Simulation summary

[MACE-MPA-0 (machine-learned potential)] Fe4 Pd1 V1 [F-43m]: lowest optical phonon at the zone centre (negative if imaginary) = 141.4 cm⁻¹
[DFT (LDA)] C4 Nb3 Ti1 [Pm-3m], at the lattice parameters of Nb3CrC4: lowest optical phonon at the zone centre (negative if imaginary) = 227.6 cm⁻¹
[DFT-PBEsol] Ba2MgF6 [I4/mmm]: lowest optical phonon at the zone centre (negative if imaginary) = 74.71 cm⁻¹, mean electronic relative permittivity = 2.561, long-wavelength refractive index (mean over directions) = 1.600, birefringence (extraordinary less ordinary index) = -0.013
[DFT-PBEsol] C1 In1 Ti1 W1 [P-6m2]: lowest optical phonon at the zone centre (negative if imaginary) = 59.42 cm⁻¹, resistivity from phonons at 300 K (in the basal plane) = 33.98 μΩ cm, resistivity from phonons at 300 K (along c) = 54.88 μΩ cm, electron-phonon coupling constant λ = 0.382, electrons' mean free path at 300 K = 4.470 nm
[DFT-r2SCAN] Cd2 O1 S1 Te4 Zn4 [C2]: lowest optical phonon at the zone centre (negative if imaginary) = 37.51 cm⁻¹
[DFT-PBEsol] Ca1 F4 Pb1 [P4/mmm]: lowest optical phonon at the zone centre (negative if imaginary) = 100.5 cm⁻¹, mean electronic relative permittivity = 2.894, mean lattice thermal conductivity at 300 K = 2.186 W/(m K), lattice thermal conductivity across the c axis at 300 K = 2.373 W/(m K), lattice thermal conductivity along the c axis at 300 K = 1.812 W/(m K), mean lattice thermal conductivity at 300 K with a single isotope of each element = 2.187 W/(m K)
[PET-OMat-S (machine-learned potential)] InGa6As5Sb2 [Imm2], at 4.5 GPa: lowest optical phonon at the zone centre (negative if imaginary) = 23.17 cm⁻¹
[DFT-PBEsol] Ni1 V4 [C2/m], (001) plane strained biaxially by +3%, remaining dimensions unchanged: lowest optical phonon at the zone centre (negative if imaginary) = 115.6 cm⁻¹